DFT results

r2SCAN+U predicts that Co(VO)₂(PO₄)₂ (No. 14) has a total magnetic moment per atom of 0.0 μB/atom. the Boltzmann equation for a metal (on r2SCAN's electron-phonon coupling, with PBEsol's spin-orbit correction) gives SrAuGa (No. 44) an electron MFP at room temperature (r²SCAN, incl. SOC correction if any) of 5.0 nm, a ρph(300 K) from r2SCAN with any SOC correction of 47.19 micro-ohm cm, a r2SCAN resistivity of a square wire of width 8 nm at room temperature, including any spin-orbit correction of 35.3 micro-ohm cm, a τ_Drude(300 K) of 8.29 fs, a resistivity anisotropy ρ_max/ρ_min (r2SCAN, with any spin-orbit correction) of 6.05 and a lowest principal value of ρe-ph at room temperature from r2SCAN with any correction for spin-orbit interaction of 24.58 micro-ohm cm. HSE06 with spin-orbit coupling where it matters, over all directions gives chalcopyrite-type ZGP an effective mass of electrons of 0.38 mₑ. r²SCAN predicts that ScMg2Rh3 (P4/mmm) has a ρ of 7.26 g/cc, a formation energy with respect to competing phases of 16 meV atom⁻¹, a cohesive energy (E_coh) of 4.68 eV per atom and an electronic DOS g(EF) of 0.39 per eV per atom. r²SCAN predicts that Sc₃SiC₃ (No. 63) has a total magnetic moment per atom of 0.0 μB/atom. r²SCAN gives HoGeSi (Cmcm) a modulus of rigidity of 54 GPa and an elastic modulus (E) of 133 GPa. G0W0@r2SCAN gives Y₂CoIn₈ (No. 123) a G0W0 quasiparticle lifetime of electrons 2 eV above the Fermi level of 13.1 fs, a hot-electron inelastic mean free path at 2 eV calculated with G0W0 of 6.4 nm, a hot-electron inelastic mean free path at 5 eV calculated with G0W0 of 1.4 nm, a τh at 2 eV (G₀W₀) of 4.4 fs and an inelastic scattering length of holes at 2 eV in the G0W0 approximation of 1.7 nm. HSE06 predicts that ZrTe2O8 (C2/c) has a calculated smallest valence-to-conduction band separation at the same k-point of 3.45 eV.